Simulation summary

Formula	Symmetry	System	Theory	Remark	Result
HfGa2-type TiAl₂	-	-	WC	-	near-Fermi-level density of states (DOS, window half-width ≈ 0.4 eV) 0.461 states/eV per atom
VMoSb₄	Cm	Nb_Mo, on 1 of 6 sublattice sites	r2SCAN+SOC	-	near-Fermi-level density of states (DOS, window half-width ≈ 0.4 eV) 0.447 states/eV per atom
Pt₅NiAl₉	P3m1	-	HSE12	-	near-Fermi-level density of states (DOS, window half-width ≈ 0.4 eV) 0.157 states/eV per atom
URhGa	P6̄2m	Pb_Ga, 11.1% Pb substitution	PBEsol+SOC	-	near-Fermi-level density of states (DOS, window half-width ≈ 0.4 eV) 1.709 states/eV per atom; net spin magnetic moment per cell 12.42 μ_B; largest on-site spin moment 1.436 μ_B; largest orbital moment magnitude on any atom 1.517 μ_B
Ti₂Fe₄AlGa	Pmma	-	SCAN+rVV10	doubtful: the cells may be in different spin or electronic states, so their differences needn't come from the stated change	near-Fermi-level density of states (DOS, window half-width ≈ 0.4 eV) 0.594 states/eV per atom; spin polarisation of the electronic states near the Fermi level -22.88 %; largest on-site spin moment 1.623 μ_B
La₃IrIn₃Sn₂	P6̄2m	-	vdW-DF	-	near-Fermi-level density of states (DOS, window half-width ≈ 0.4 eV) 0.441 states/eV per atom
A15 V₃Co	-	Ge_Co, on 1 of 8 sublattice sites	PBEsol	-	near-Fermi-level density of states (DOS, window half-width ≈ 0.4 eV) 1.060 states/eV per atom
TaW₃S₄Se₄	Cm	Cl_Se (site 4 of 4), on 1 of 8 sublattice sites	rVV10	-	near-Fermi-level density of states (DOS, window half-width ≈ 0.4 eV) 0.198 states/eV per atom